First-principles data

[DFT-HSE06] Ga-site Al with added F close to the a-Al2O3/a-InGaZnO4 interface, 2.2 angstroms inside the InGaZnO4 (amorphous) from interface 1 (remark: one site in one model; includes a wider rearrangement of the stack; not checked against measurements): Eb(F) referenced to F interstitial 6.3 Å inside a-InGaZnO4, bound > 0, EF = EV of a-InGaZnO4 = -3.08 eV